{"formula": "WTiTe4", "sg": "Cmm2", "xc": "r²SCAN+rVV10", "density of states within about 0.2 eV of the Fermi level [states/eV per atom]": 0.522}
{"formula": "TaPt6Ga", "sg": "Amm2", "xc": "OFR2", "computed band gap [eV]": 0.00}